Simulation summary

Formula & Case & Functional & Shortest bond from adsorbate Cl to surface W [Å] \\
\hline
InCl$_3$ adsorbed on the bare (110) facet of W & coverage 0.88 per nm², reacted: split into In (on W) and 3 × Cl (on W), 3 In-Cl bonds opened & vdW-DF2 & 2.57 \\